Computed values

Compound  Case  Functional  Remark  Result
atomic F adsorbed on α-quartz SiO2(10-10) with 7.6 vicinal silanols per nm²  coverage 0.76 per nm²  rev-vdW-DF2//r2SCAN+rVV10  the same calculation in r2SCAN+rVV10 missed its lab check  electronic adsorption energy ΔE_ads, exothermic negative -1.25 eV; E_ads (vs. ½ F2) -0.07 eV
GeCl4 adsorbed on OH-terminated amorphous HfO2 (6.7 OH nm⁻²)  0.84 intact molecules per nm²  r2SCAN+rVV10  not checked against measurements; one small patch, and a learned potential made the glass; at best metastable, as a reacted form is lower in r2SCAN+rVV10  electronic adsorption energy ΔE_ads, exothermic negative -1.37 eV